Computed values

r2SCAN gives IrAl3 (space group P63/mmc) (Na3As-type structure) a QTAIM atomic charge of Ir surrounded by 11 Al of -5.71 e, a QTAIM atomic charge of Al at the site neighbouring 3 Ir and 6 Al of 1.96 e and a QTAIM atomic charge of Al at the site neighbouring 4 Ir and 7 Al of 1.87 e.
r2SCAN on r2SCAN+rVV10 geometries predicts that a surface Ir atom (bonded to 9 Ir, and to C of the adsorbate; 1.1 Å below the adsorbate-free surface's top heavy atom) beside intact adsorbed CoCp(CO)2 on Ir(111)-(2×2)-O (θ = 1/4, fcc sites) (at a coverage of 0.98/nm²) (remark: at best metastable, as a reacted form is lower; a bond of the surface opens) has an atoms-in-molecules (AIM) charge on Ir in the ground state of 0.05 e.